{"formula": "clean (0001) facet of Ru", "case": "reaction Hf(OiPr)4 → Hf(OiPr)3* + OiPr* (Hf(OiPr)4 = tetraisopropoxohafnium), 1.57 nm² surface unit cell, gas-phase pressure of 10 Pa", "xc": "transition-state theory on r2SCAN+rVV10", "remark": "this method missed its lab check on sticking probabilities; the saddle may be that of another motion", "log10 of the pre-exponential factor for the reaction from the adsorbed state in s⁻¹ at 250 °C": 13.2, "log10[k(250 °C)/s⁻¹] for the adsorbed precursor state reacting": 7.6}
{"formula": "a-SiO2 (4.1 OH/nm²)", "case": "reaction O-[C3H9Si]* + Mo(NMe2)4 → O-Mo(NMe2)3* + [C3H9Si]NMe2 (Mo(NMe2)4 = tetrakis(dimethylamido)molybdenum) at a full inhibitor layer of (dimethylamino)trimethylsilane (bound by SiMe3(NMe2) + H* → SiC3H9* + C2H7N; 2.8 per nm²), less one molecule per cell,, 1.45 nm² surface unit cell, gas-phase pressure of 10 Pa", "xc": "transition-state theory on r2SCAN+rVV10", "remark": "not checked against measurements; from a constrained structure, not a true saddle; one patch of a glass that a learned potential made; the slab has a lower form; with estimated vibrations", "log10 of the pre-exponential factor for the reaction from the adsorbed state in s⁻¹ at 250 °C": 9.9, "log10[k(250 °C)/s⁻¹] for the adsorbed precursor state reacting": -11.5}